Within HSE06, YTaO$_{2}$(TeO$_{3}$)$_{2}$ (Cmce, no. 64) is found to have a calculated band gap of 4.27 eV.

Sr5Ca3Si4 (Pm) was studied in HSE06, where its calculated band gap equals 0.84 eV.